Calculated properties

Calculations on KMg₄Sb₃ (No. 166) ((0001) biaxial strain, ε = +2%) with DFT (r2SCAN) (remark: without LO-TO splitting) yield a highest zone-center phonon of 308 cm-1.

Calculations on AsKSr (No. 216) with PBEsol on HSE06 bands + SOC (remark: doubtful) yield an electron mobility at 300 K (mean over directions) of 179.8 cm²/(V s).